Simulation summary

Within HSE06, In2BiSbS4 (P2/m) (remark: doubtful: it includes the strain energy of another functional's geometry) is found to have an E_mix (ref. InBiS2 and InSbS2, both R-3m) of -1.034 meV/atom.
Within MVS, TaSi2 (P3112) is found to have a N(E) within ~0.4 eV of EF of 0.260 states/eV per atom.